Calculated properties

[GFN1-xTB (tight binding)] orthorhombic SnCGeSi5 [Pmm2, orthorhombic], +6.75% [001]/[010] shear strain: mean density of states in a window of roughly ±0.2 eV centred on E_F = 0.105 states/eV per atom, strain energy = 13.37 meV per atom, shear stress = 3.100 GPa